First-principles data

YSc2N3 (I4/mmm), (001)-plane biaxial strain: +1.6%; DFT (LDA); near-Fermi-level density of states (DOS, window half-width ≈ 0.2 eV): 0.025 states/eV per atom
VTaSe5 (Pm); DFT-PBEsol; V/N: 23.5 Å3/atom